Task: estimate the revTPSS result for GaSc₃N₄ (space group P4̄3m).
Answer: mh* (harmonic average over directions) 2.469 m₀

Q: What does DFT-LDA give for LiBSiSe₄ (space group I4̄)?
A: The mh* (harmonic average over directions) is 0.539 m₀.

Task: estimate the r²SCAN result for BiFe₂AlO₆ (space group R3).
Answer: mh* (harmonic average over directions) 1.382 m₀ and maximum site-projected spin moment 3.969 Bohr magnetons

Task: estimate the DFT-LDA result for PbZnO₂ (space group P4/nmm) (biaxial ε∥ = +3%, (001) plane) (remark: doubtful).
Answer: mh* (harmonic average over directions) 0.772 m₀

Task: estimate the PBE+D3(BJ) result for CrO₃ (space group Ama2) ((010) plane strained biaxially by +1.6%, remaining dimensions unchanged) (remark: doubtful).
Answer: mh* (harmonic average over directions) 2.732 m₀

Q: What does DFT-LDA give for KAgBr₂ (space group P3̄m1) (same cell size and shape as KAgCl₂)?
A: The mh* (harmonic average over directions) is 0.749 m₀.

Task: estimate the rev-vdW-DF2 result for RuO₄ (space group P4̄3n) (pressurized to 2 GPa).
Answer: mh* (harmonic average over directions) 3.364 m₀

Task: estimate the GGA-PBE result for CdPbSSe (space group R3m).
Answer: mh* (harmonic average over directions) 0.517 m₀

Task: estimate the GGA-PBEsol result for Ge3Hf3N8 (space group Pm) (remark: doubtful).
Answer: mh* (harmonic average over directions) 2.440 m₀

Task: estimate the GGA-PBEsol result for LuTlTe₂ (space group I4/mcm) (remark: doubtful).
Answer: mh* (harmonic average over directions) 0.413 m₀

Q: What does GGA-PBEsol give for ScBi2AlO6 (space group R3) (+2% biaxial strain in the (0001) plane) (remark: doubtful)?
A: The mh* (harmonic average over directions) is 2.396 m₀.

Q: What does r2SCAN+D3(BJ)-ATM give for Nb2Mo2O11 (space group R-3m) (remark: doubtful)?
A: The mh* (harmonic average over directions) is 2.257 m₀.

Q: What does DFT-LDA give for Ge₂CO₂ (space group I4̄m2)?
A: The mh* (harmonic average over directions) is 0.610 m₀, the polycrystalline shear modulus in the Voigt-Reuss-Hill approximation is 62.01 GPa, the Young's modulus E in the Hill approximation is 150.7 GPa, the c11 is 353.4 GPa and the c12 is 26.35 GPa.

Q: What does DFT-LDA give for Sn₂SeH₂ (space group C2/m)?
A: The mh* (harmonic average over directions) is 0.276 m₀.

Q: What does GGA-PBEsol give for wadsleyite (Mg₂SiO₄) (space group Imma) (ε_[001] = -1%, uniaxial) (remark: doubtful)?
A: The mh* (harmonic average over directions) is 2.304 m₀.

Task: estimate the GGA-PBEsol result for theta-Al2O3 (space group C2/m) (-1% biaxial strain in the (001) plane).
Answer: mh* (harmonic average over directions) 4.149 m₀, E_strained − E_unstrained 2.429 meV/atom and avg. in-plane stress (+ = tension) -3.769 GPa

Task: estimate the rSCAN result for K3NaS2O8 (space group P-3m1) (+2.4% biaxial strain in the (10-10) plane) (remark: doubtful).
Answer: mh* (harmonic average over directions) 4.465 m₀

Task: estimate the GGA-PBE result for PbSrHfSnO₆ (space group Pmmm) (pressurized to 12 GPa).
Answer: mh* (harmonic average over directions) 0.597 m₀

Task: estimate the GGA-PBEsol result for a nanosheet of Ti₂SSe₃.
Answer: mh* (harmonic average over directions) 0.372 m₀

Task: estimate the GGA-PBEsol result for R-phase BiFeO₃ (biaxial ε∥ = +1.2%, (0001) plane) (remark: doubtful).
Answer: mh* (harmonic average over directions) 3.344 m₀

Task: estimate the GGA-PBEsol result for TiSiC₂ (space group P3m1) (same cell size and shape as ZrSiC₂) (remark: doubtful).
Answer: mh* (harmonic average over directions) 0.822 m₀

Task: estimate the r²SCAN result for Cs₂Sn₂Cl₃Br₃ (space group P4mm).
Answer: mh* (harmonic average over directions) 0.146 m₀

As measured, unstrained TiO2 (anatase, I41/amd) has a hole mass of 0.8 m_e (298 K).
Q: What does GFN1-xTB (tight binding) give for TiO₂ (space group P3₂21) ((112̄0) plane strained biaxially by +2.4%, remaining dimensions unchanged) (remark: doubtful)?
A: The mh* (harmonic average over directions) is 2.713 m₀.

Q: What does DFT-LDA give for KSn₂Cl₅ (space group I4/mcm)?
A: The mh* (harmonic average over directions) is 1.125 m₀.